DFT results

PtAl [#198], free-standing (100) slab, 0.73 nm thick,, 6 atomic layers, both faces Al/Pt-terminated and cut 0.92 Å above the next Al/Pt layer, with 4.2 Cl atoms/nm² adsorbed in an ordered layer on the top face
functional: PBEsol on rescaled r2SCAN geometries
remark: not checked against measurements
E_ads per Cl atom (vs. ½ Cl2, negative = exothermic, ZPE excluded): -2.03 eV

TiSi2 [Fddd], free-standing 0.87 nm thick (111) film, with a the shortest axis and c the longest, 14 atomic layers, both faces Si-terminated and cut 0.28 Å above the next Si layer, with 4.4 Cl atoms/nm² adsorbed in an ordered layer on the top face
functional: RPBE on rescaled r2SCAN geometries
remark: not checked against measurements; for the clean film: partly reconstructed from the ideal cut
E_ads per Cl atom (vs. ½ Cl2, negative = exothermic, ZPE excluded): -1.71 eV

tungsten monocarbide (WC) [#187], free-standing (0001) slab, 0.71 nm thick,, 5 atomic layers, both faces W-terminated, with 6.8 Cl atoms/nm² adsorbed in an ordered layer on the top face
functional: PBEsol on rescaled r2SCAN geometries
remark: not checked against measurements; the adsorbed atoms are so close that they probably repel and overlap
E_ads per Cl atom (vs. ½ Cl2, negative = exothermic, ZPE excluded): -2.63 eV

NbAs [I41md], free-standing 0.69 nm thick (100) film, 4 atomic layers, with 2.4 Cl atoms/nm² adsorbed in an ordered layer on the top face
functional: PBEsol on rescaled r2SCAN geometries
remark: not checked against measurements
E_ads per Cl atom (vs. ½ Cl2, negative = exothermic, ZPE excluded): -3.85 eV